Calculated properties

CeCu2Si2(100) in #139, film thickness 4.0 Å by DFT-r2SCAN → mean distance to the nearest neighbour 2.468 Å, distance between the film's outermost nuclei 2.087 Å, shortest distance between two atoms 2.345 Å
Mg2OS in #59, phosphorus dopant on a sulfur site (P_S), 1 in every 8 substituted by TASK → net spin moment of the cell 0.985 μB, largest spin moment on one atom 0.315 μB
Ti6PdSb2 in #157, neutral antimony vacancy (V_Sb), pure-element reservoirs, 27-atom supercell by DFT-r2SCAN → formation energy 4.16 eV
silver antimony sulfide(001) in #13, film thickness 5.4 Å by DFT-HSE06 → electron affinity 4.07 eV